Calculations on gaseous ZnCl2 in the saturated vapor over solid ZnCl2 (framework structure, space group P21/c, 12 formula units per primitive cell) with rev-vdW-DF2 (remark: this method missed its lab check on differences between like compounds; melting and decomposition are ignored; this functional's sublimation energies depend on the pseudopotentials) yield a mol. frac. at temp. where VP is 1 Torr of 1.
Calculations on Li2PdAl (F-43m) ((001) top surface, current in that plane and perpendicular to [110], single crystal with fully diffuse surfaces) with r2SCAN + a Boltzmann size-effect model (remark: not checked against measurements; its bulk resistivity comes from a calculation that missed its lab check) yield a ρ(295 K) of a square wire, w = h = 5 nm of 23.8 μΩ·cm, a ρ(295 K) of a square wire, w = h = 10 nm of 15.4 μΩ·cm and a ρ(295 K) of a square wire, w = h = 20 nm of 11.2 μΩ·cm.